Computed values

We ran HSE06 on the MgSrSi (100) surface in Pnma (film thickness 7.7 Å) and found that its calculated E_g (direct) is 0.417 eV.
When the Zn₂Ca₂SiGe (112̄0) surface in P6̄m2 (film thickness 4.2 Å) is calculated with HSEsol, the calculated E_g (direct) is 0.405 eV.
We ran HSEsol on BiInSe₂ in R3m and found that its calculated E_g (direct) is 0.792 eV.
When the BiCa₂F (001) surface in P2₁/c (film thickness 10.3 Å) is calculated with HISS, the calculated E_g (direct) is 2.395 eV.
We ran LDA on zinc blende BeO and found that its calculated E_g (direct) is 7.895 eV. In experiments on BeO (bromellite, P63mc), the band gap is 10.2 eV.
We ran HSE06 on the RbFr₄Br₅ (010) surface in Immm (film thickness 10.9 Å) and found that its calculated E_g (direct) is 4.968 eV.
We ran r²SCAN+D3(BJ) on a sheet of ordered In₀.₇₅Ga₀.₂₅Se in Cm (2L) and found that its calculated E_g (direct) is 1.538 eV.
When the (010) surface of Ca2ScBiO6 in P21/c (8.6 Å film) is calculated with HSE06, the calculated E_g (direct) is 2.714 eV.
When SrPO₃F in P2₁/c is calculated with HSE06, the calculated E_g (direct) is 7.455 eV.
When a sheet of Zr₃S₃Se₂Te in Cm (1 monolayer) is calculated with HSE06+D3, the calculated E_g (direct) is 0.792 eV.
When a sheet of WO₂F₂ in Cc (2L) is calculated with HSE06, the calculated E_g (direct) is 4.553 eV.
When a (11-20) film of ScRbS₂ (≈10 Å thick, Rb → K substitution at the outermost Rb sites) is calculated with HISS, the calculated E_g (direct) is 3.172 eV.
When LaSeCl in Pnma is calculated with HISS, the calculated E_g (direct) is 2.439 eV.
We ran HISS on the (010) surface of CuAlSSe in Cc (15.3 Å film) and found that its calculated E_g (direct) is 3.433 eV.
When Ga₃InTeSe₃ in Cm is calculated with r²SCAN+D3(BJ), the calculated E_g (direct) is 0.948 eV.
When a sheet of SnHf₃Se₈ in P2/m (2L) is calculated with HSE06+D3, the calculated E_g (direct) is 0.985 eV.